bare β-Si3N4(0001), band of the C-C stretch of CH3 bonded to C (mixed with the N-C stretch of CH2 bonded to C and N; the 3rd highest in wavenumber of 3 such; one mode per cell) at the reacting site after the step Hf(NEtMe)4 → Hf(NEtMe)3* + NEtMe*, 1.5 nm² cell by PBEsol (remark: such values missed their lab check in r2SCAN+rVV10; the product may have lower forms) => harmonic wavenumber 898 cm-1
α-cristobalite SiO2(101) with 4.9 single silanols per nm², band of the O-H stretch of weakly hydrogen-bonded OH bonded to Si (the higher in wavenumber of 2 such; 3 modes per cell) at the reacting site before the step O-H* + HfCp2Cl2 → O-Hf(C5H5)2Cl* + HCl, 1.6 nm² cell by rev-vdW-DF2 (remark: such values missed their lab check in r2SCAN+rVV10) => intensity-weighted harmonic frequency ΣI_iω_i/ΣI_i 3622 cm-1
zinc-blende InP (space group F-43m), N on P's site next to interstitial H, charge 0, C3v symmetry, local vibrational mode: the 2nd highest of 4, a bend or wag of H across its bond to N, 2-fold degenerate by RPBE at r2SCAN's lattice => ω_harm (64-site cell, 1 k-point) 836 cm-1
wurtzite GaN (space group P63mc), P on N's site next to interstitial Be, charge +2, Cs symmetry, local vibrational mode: the 2nd highest of 6 by HSE06 at r2SCAN's lattice (remark: may lie within the host's longitudinal optical band) => harmonic wavenumber 796 cm-1
wurtzite BeO (space group P63mc), H_i-B_Be associate, charge 0, Cs symmetry, local vibrational mode: the highest of 3, mainly a stretch of B-H by r2SCAN => harmonic wavenumber 3007 cm-1, harmonic vibrational frequency of the deuterated defect (H → D) 2192 cm-1, harmonic vibrational frequency with the defect's ¹¹B replaced by ¹⁰B 3015 cm-1
Ge, Si_Ge-Sb_Ge associate, at the measured lattice, charge +1, C3v symmetry, local vibrational mode: the highest of 2, 2-fold degenerate by r2SCAN => harmonic wavenumber 390 cm-1, ω_harm (64-site cell, 1 k-point) 389 cm-1, ω_harm (defect ²⁸Si → ³⁰Si) 379 cm-1
bare (110)-oriented Mo, band of the symmetric Mo-Cl stretch of Cl bonded to three Mo (mixed with the symmetric W-Cl stretch of Cl bonded to Mo and W; one mode per cell) at the reacting site after the step WCl5 → WCl4* + Cl*, cell area 1.1 nm² by r2SCAN+rVV10 (remark: such values missed their lab check in r2SCAN+rVV10; the product may have lower forms) => harmonic wavenumber 301 cm-1
2H-MoS2, O_S-N_S associate, 2H polytype, at the measured lattice, charge -1, C3v symmetry, local vibrational mode: the 2nd highest of 3, 2-fold degenerate by PBEsol => harmonic wavenumber 538 cm-1
alpha-SnO (space group P4/nmm), F on O's site next to interstitial H, charge 0, C2 but nearly C2v symmetry, local vibrational mode: the highest of 3 by RPBE at r2SCAN's lattice => harmonic wavenumber 1406 cm-1
AlN, C_Al center, charge +2, Cs symmetry, local vibrational mode: the 3rd highest of 3, mostly of atoms other than the defect's C by PBEsol at r2SCAN's lattice (remark: may lie within the host's longitudinal optical band) => harmonic wavenumber 929 cm-1
4H-CSi (space group P63mc), O_i-Sc_Si associate, 4H polytype, charge -1, Cs symmetry, local vibrational mode: the 3rd highest of 3, in a phonon gap by PBEsol at r2SCAN's lattice (remark: its lab check passed, but had no case like this) => harmonic wavenumber 642 cm-1
monoclinic HfO2 (space group P21/c), S_O-N_O associate, charge +1, at a 3-fold site of O, C1 symmetry, local vibrational mode: the only one by HSE06 at r2SCAN's lattice (remark: its lab check passed, but had no case like this; may lie within the host's longitudinal optical band) => harmonic wavenumber 862 cm-1